Task: estimate the r2SCAN result for ZrTaIr<sub>2</sub> in P4/mmm, tetragonal.
Answer: density of states within about 0.2 eV of the Fermi level 0.730 states/eV per atom and mean Fermi velocity 4.079 10⁵ m/s

Q: What does EV93 give for Bi<sub>Y</sub> in YB<sub>4</sub> (yttrium tetraboride) in P4/mbm, tetragonal (1 out of 8)?
A: The density of states within about 0.4 eV of the Fermi level is 0.113 states/eV per atom.